r2SCAN run on TiPb15O17 (Pmm2, no. 25) finished: bulk modulus = 31 GPa
r2SCAN run on Lu4InN3 (P63/mmc) finished: bulk modulus = 133 GPa